[LDA] HfTiO4 (space group I41md): calculated energy band gap = 2.3 eV [lab value: HfTiO4 (orthorhombic, Pbcn): optical gap 3.42 eV (film, as deposited, indirect allowed transition, XPS Hf:Ti 0.48:0.52, optical absorption)]
[LDA] zinc blende SnC(110) slab, 5.3 Å layer with hydrogen surface passivation: calculated energy band gap = 2.2 eV